Calculated properties

At the r²SCAN+rVV10 level, the etch step (*O)3SiCl + H2O(g) → (*O)3Si(OH) + HCl(g) (H2O replacing Cl) on single-silanol-terminated (101) surface of α-cristobalite SiO2 with a hydroxyl density of 4.9 nm⁻² (lateral cell size: 1.63 nm²) shows a calculated band gap of the thin slab before the reaction step, including surface states of 6.64 eV, a calculated electronic band gap of the thin slab in the transition structure, with surface states included of 5.60 eV and a calculated HOMO–LUMO gap of the thin slab after the step (including surface states, any gaseous product removed) of 6.72 eV. At the HSE06-D3(BJ)//r²SCAN+rVV10 level, the reaction Ga(C2H5)2* → GaH(C2H5)* + C2H4(g) (β-hydride elimination; the group's β H atom goes to the Ga atom that bore the alkyl) at the two atoms of one dimer (Si-Ga(C2H5)2 and Si-H) on otherwise passivated Si(001)-(2×1):H surface (computational cell spanning 2.36 nm^2) (remark: its k-points omit Γ, so the gap may be too wide) shows a calculated thin-slab band gap including surface states before the reaction of 2.40 eV, a pre-reaction HOMO level of the slab relative to E_vac of -5.46 eV, an E_LUMO − E_vac of the slab before reaction of -3.06 eV, a calculated HOMO–LUMO gap of the thin slab after reaction (including surface states, any gaseous by-product removed) of 2.40 eV, a highest occupied level of the slab relative to the vacuum level after the reaction and removal of any gaseous product of -5.54 eV and an energy of the slab's lowest unoccupied state relative to the vacuum level after reaction and removal of any gas-phase product of -3.14 eV. At the r²SCAN+rVV10 level, the etch step (*N)2(*NH)SiCl + HF(g) + HF(g) → (*N)2(*NH)SiF + HCl(g) + HF(g) (HF replacing Cl, with a second HF as the proton's relay) on Cl/NH-terminated β-Si3N4(0001) (6.0 Cl/nm², 6.0 NH/nm²) (lateral cell size: 1.50 nm²) (remark: one edge is a state of the slab's back) shows a calculated band gap of the thin slab before the reaction step, including surface states of 4.57 eV, a calculated electronic band gap of the thin slab in the transition structure, with surface states included of 4.39 eV and a calculated HOMO–LUMO gap of the thin slab after the step (including surface states, any gaseous product removed) of 4.59 eV.